First-principles data

Crystal & Symmetry & System & Method & Remark & Result \\
\hline
CuPt-ordered GaP$_{0.5}$As$_{0.5}$ (11$\bar{2}$0) surface & - & thickness t = 4.0 Å & revPBE & - & ionization potential 5.38 eV \\
rock-salt cadmium selenide (001) surface & - & thickness t = 17.2 Å & PBEsol+D3(BJ) & doubtful & density of states within about 0.2 eV of the Fermi level 0.216 states/eV per atom \\
In2Ga3AlSb6 & P1 & Te substituting for Sb (site 5 of 6), 1 in 12 & r2SCAN & - & lattice constant a 4.493 Å; lattice constant b 7.744 Å; lattice constant c 11.76 Å; mean distance from the doped site to its 4 nearest neighbours 2.837 Å; change in volume per atom 1.627 % \\
Al$_8$Pd$_4$Th & I4/mmm & - & r2SCAN & - & lattice constant a 8.886 Å; lattice constant c 5.400 Å \\
α-strontium disilicide (001) surface & - & thickness t = 8.1 Å & HSE06+D3(BJ)-ATM & - & work function 3.57 eV \\
CrNaSe$_2$ (11$\bar{2}$0) surface & R$\bar{3}$m & thickness t = 7.4 Å & PBEsol+U & - & largest spin moment on one atom 3.530 μB \\
NiPtFe & P3m1 & - & LDA & doubtful: it includes the strain energy of another functional's geometry & energy of formation 0.03 eV per atom \\
Ga2AlP2As & P3m1 & (11-20) surface, 7.8 Å film & HSE06@PBE & - & electron affinity 3.94 eV \\